formula & symmetry & system & method & remark & result \\
\hline
LaIr3B2 & #191 & gap: HSE06 & an index that was given by hand & with an index that was given by hand & two-pitch best-focus delta of the mask 5.9 nm; film thickness required to reach an optical density of 3 at 193 nm 40 nm; image contrast of the mask's dense lines 94.1 %; film refractive index at 193 nm 2.15; k_film(193 nm) 2.60 \\
Bi4Ta6Nb12O13 & P4/mmm & gap: HSE06 & Meep, on r2SCAN & - & two-pitch best-focus delta of the mask 7.1 nm; image contrast of the mask's dense lines 94.4 % \\
Ta5AlSb2 & #140 & gap: HSE06 & Meep, on PBEsol & - & two-pitch best-focus delta of the mask 4.8 nm; image contrast of the mask's dense lines 95.7 % \\
Re2AlB2 & #65 & gap: HSE06 & an index that was given by hand & with an index that was given by hand & two-pitch best-focus delta of the mask 5.1 nm; film thickness required to reach an optical density of 3 at 193 nm 48 nm; image contrast of the mask's dense lines 96.3 %; film refractive index at 193 nm 2.22; k_film(193 nm) 2.15 \\
Hf3CN & #70 & gap: HSE06 & Meep, on r2SCAN & - & two-pitch best-focus delta of the mask 7.2 nm; image contrast of the mask's dense lines 99.5 % \\
LuHfRhIr & #216 & gap: HSE06 & Meep, on r2SCAN & - & two-pitch best-focus delta of the mask 7.3 nm; image contrast of the mask's dense lines 93.9 % \\
Mn5Sn7 & #107 & gap: HSE06 & an index that was given by hand & with an index that was given by hand & two-pitch best-focus delta of the mask 8.1 nm; film thickness required to reach an optical density of 3 at 193 nm 48 nm; image contrast of the mask's dense lines 93.5 %; film refractive index at 193 nm 1.60; k_film(193 nm) 2.24 \\
ordered LiIn0.125Ga0.875Te2 & #81 & gap: HSE06 & Meep, on r2SCAN+rVV10 with the gap of HSE06 & - & two-pitch best-focus delta of the mask 5.8 nm; image contrast of the mask's dense lines 95.6 % \\